DFT results

Formula & Symmetry & Theory & Remark & Formation energy from the elements [eV per atom] \\
\hline
V$_3$AlN & Cmcm, No. 63 & r²SCAN+rVV10 & doubtful: it includes the strain energy of another functional's geometry & -0.75 \\
Nb3S2Te4 & P3m1 & LDA & doubtful: it includes the strain energy of another functional's geometry & -0.66 \\